Computed values

Compound  Case  Theory  Remark  Electron binding energy of occupied level 7, numbered downward from the highest with degenerate levels taken together [eV]  Electron binding energy of occupied level 8, numbered downward from the highest with degenerate levels taken together [eV]  Electron binding energy of occupied level 9, numbered downward from the highest with degenerate levels taken together [eV]
gaseous TiF3(OH)  name: trifluoro(hydroxo)titanium  G0W0@ωB97X-D3(BJ)//ωB97X-D3(BJ)  not checked against measurements  18.3  31.7  36.3